We ran LAK on r²SCAN geometries on an O atom (bonded to 1 In and 3 Zn; 3.70 Å from the defect) at interstitial H (charge +1; as a hydroxyl; nearest metals Ga at 2.3 Å, Zn at 2.6 Å, Zn at 2.9 Å, Zn at 3.6 Å and Zn at 3.6 Å) in low-density a-InGaZnO<sub>4</sub> model with ρ = 5.53 g·cm⁻³ (remark: such values missed their lab check; a learned potential made the glass; includes a lasting rearrangement of the glass) and found that its ¹⁷O C_Q is 1.63 MHz.
When Bi on Te's site in alpha-GeTe [R3m] (with the pure elements as reservoirs) is calculated with r²SCAN+rVV10 with HSE06 band edges (remark: not checked against measurements), the formation energy with the Fermi level at midgap is 0.65 eV and the equilibrium charge state for a mid-gap Fermi level is -1 e.
We ran transition-state theory on r²SCAN+rVV10 on the reaction [C5H7O2]* + Mo(C6H6)2 → [C5H7O2]Mo(C6H6)* + C6H6 at a full inhibitor layer of acetylacetone (enol) (bound by Hacac → C5H7O2* + ½ H2; 3.4 per nm²) on bare TiN(100) surface (1.78 nm² cell, gas at 10 Pa) (remark: not checked against measurements; with estimated vibrations) and found that its −k<sub>B</sub> d ln k<sub>des</sub>/d(1/T) of the gaseous product at 250 °C is 0.37 eV, its log10 A (s⁻¹) for desorption of the gaseous product at 250 °C is 15.9 and its log10[k<sub>des</sub>(product) (s⁻¹)] at 250 °C is 12.3.
When the aqueous conversion of [Cu(C4H4O4)(H2O)5] (octahedral, doublet, ligand bound by 1 carboxyl O) to [Cu(C4H4O4)(H2O)2] (square planar, doublet, ligand bound by 2 carboxyl O) (balanced by liquid water; ligand, in any protonation state: succinate) is calculated with ωB97M-V/SMD//B3LYP-D4 with 12 explicit outer waters and a learned potential's vibrations (remark: not checked against measurements; unsure by about 10 kJ/mol), the standard-state Gibbs free energy change (25 °C) is 28.0 kJ mol⁻¹.
When an unsupported 6-cation-layer Hf<sub>0.5</sub>Zr<sub>0.5</sub>O<sub>2</sub> (010) slab cleaved from the monoclinic P21/c phase (Hf and Zr in alternate planes, with 2 × (O replaced by 2 F) on each face per 27 Å² cell) is calculated with HSE06 on r²SCAN+rVV10 geometries (remark: not checked against measurements; the k-mesh can miss a band edge), the VBM depth below the mean vacuum level of the two faces is 9.98 eV, the electron affinity averaged over both surfaces is 4.44 eV and the theoretical band gap (counting any surface states) is 5.53 eV.
When gaseous Mo(CO)(NO) (name: carbonyl(nitrosyl)molybdenum) is calculated with B2GP-PLYP-D3(BJ)//ωB97X-D3(BJ) (remark: the quartet is spin-contaminated, so the true gap may differ much; a ground state's spin is unsure; spin-contaminated), the E<sub>elec</sub>(S = 3/2) − E<sub>elec</sub>(S = 1/2) is 0.28 eV.
When interstitial O in non-crystalline In-Zn oxide of metal ratio In:Zn = 1:5 (at a site where it rests at charge 0 as a peroxide ion, with O bonded to In at 2.19 Å, Zn at 2.32 Å, and O bonded to Zn at 1.99 Å, Zn at 2.02 Å, In at 2.34 Å) is calculated with DD-PBE0 (remark: a learned potential made the glass; not checked against measurements, and a related check on crystals missed; a single hole may be bound too weakly; one site in one model; includes a lasting rearrangement of the glass), the E<sub>c</sub> − ε(0/-1) is 1.33 eV and the ε(0/-1) − E<sub>v</sub> is 1.43 eV.
When CHCHCHO* + O* -> CCHCHO* + OH* on Cu (111) is calculated with r²SCAN+rVV10//rev-vdW-DF2 (remark: the same calculation in rev-vdW-DF2 missed its lab check), the energy barrier measured from the isolated adsorbed reactants is 1.01 eV.
When the etch step CH3Cl(g) → CH3 (on 1 O) + Cl (on 1 Ti) (CH3Cl breaking its C-Cl bond) on pristine anatase TiO<sub>2</sub>(001) (1.28 nm² cell) is calculated with RPBE//r²SCAN+rVV10 (remark: not checked against measurements), the activation barrier relative to the adsorbed state is 0.93 eV, the transition-state energy relative to the separated reactants is 0.95 eV and the activation energy of the reverse reaction is 1.69 eV.
We ran RPBE//rev-vdW-DF2 on the elementary step CH<sub>2</sub>CCH<sub>2</sub>* + * → CH<sub>2</sub>CCH* + H* on Ru(10-11) and found that its E<sub>a</sub> from the adsorbed reactant is 0.15 eV and its transition-state level on the energy profile, with the gas-phase reactant as zero is -1.54 eV.
When monoclinic (P21/c) ZrO2 with Ca on 3.12% of the cation sites and Nb on 6.25% of the cation sites (stress-free, one quasi-random Zr29Nb2CaO64 cell) is calculated with PBEsol (remark: not checked against measurements), the pseudocubic lattice parameter, shortest axis is 5.124 Å, the middle pseudocubic lattice parameter is 5.208 Å and the longest pseudocubic lattice parameter is 5.292 Å.
When Tl on a lattice site (Tl<sub>Si</sub>) in diamond cubic elemental silicon [Fd-3m] (charge 0, spin 1/2, about C3v symmetry) is calculated with PBEsol on HSE06 geometries (remark: probably depends on the cell's size), the spin population summed over all Si atoms is 0.94 electrons and the spin population summed over all Tl atoms is 0.06 electrons.
When the F_O defect in a-Ga-Zn-O (Ga/Zn = 5/1) (charge -1, as a fluoride ion, with two electrons trapped near it, with F bonded to Ga at 1.94 Å, Ga at 2.26 Å) is calculated with r2SCAN (remark: a learned potential made the glass; the ion has left its site, so it's more like an interstitial near a neutral vacancy), the maximum harmonic wavenumber ν̃_max of the defect atoms, host held fixed is 427 cm^-1 and the net atomic charge of that F from Bader analysis is -0.81 e.
We ran rev-vdW-DF2//r²SCAN+rVV10 on the reaction O-SiMe3* + [AlMe2(OiPr)]2 → O-Al2Me3(OiPr)2* + SiMe4 (inhibitor's displacement; following O-H* + SiMe3(NMe2) → O-SiMe3* + HNMe2; the grafted Si is bonded to one O of the surface) on α-cristobalite SiO2(101) with 4.9 single silanols per nm² (1.63 nm² cell) (remark: not checked against measurements) and found that its activation barrier relative to the adsorbed state is 2.83 eV, its transition-state energy relative to the separated reactants is 2.01 eV, its reverse activation energy from the adsorbed products is 3.17 eV and its overall kinetic barrier for reaction and desorption (largest cumulative climb between any state and a later one) is 2.83 eV.
When a free-standing rock-salt (Fm-3m) MgO(110) slab with 5 cation layers (bare) is calculated with LDA on r²SCAN+rVV10 geometries (remark: not checked against measurements), the specific surface energy (mean of both faces) is 2.57 J m⁻², the energy relative to the bulk rock salt (Fm-3m) phase is 794.8 meV per cation and the abs(E<sub>vac</sub>(top face) − E<sub>vac</sub>(bottom face)) is 0.00 eV.
We ran HSE06 (partly with r²SCAN force constants) + T-matrix and Boltzmann transport on Sb replacing Si (Sb<sub>Si</sub>) in β-trisilicon tetranitride (charge +1, no free-carrier scattering, 1e20 defects/cm³) (remark: the same calculation in r2SCAN missed its lab check on dopants that give free carriers; the defect's scattering is probably a little low; this method makes the pure crystal's conductivity far too high) and found that its average phonon-defect scattering rate at 2 THz due to force-constant changes only is 0.24 ns⁻¹, its average phonon-defect scattering rate at 3 THz due to force-constant changes only is 3.6 ns⁻¹, its average phonon-defect scattering rate at 4 THz due to force-constant changes only is 5.5 ns⁻¹, its average phonon-defect scattering rate at 6 THz due to force-constant changes only is 40 ns⁻¹, its average phonon-defect scattering rate at 8 THz due to force-constant changes only is 93 ns⁻¹ and its average phonon-defect scattering rate at 12 THz due to force-constant changes only is 91 ns⁻¹.